Compound & Space group & Case & Functional & Remark & Defect formation energy [eV] \\
\hline
Li2ScMnSe4 & P2/m & neutral Sc vacancy, 32-atom cell, from the pure elements & PET-OMat-S (machine-learned potential) & - & 5.58 \\
Sr2LaNbN4 & Pmn21 & neutral Nb vacancy, 32-atom supercell, referenced to the pure elements & mBEEF & doubtful: it includes the strain energy of another functional's geometry & 12.73 \\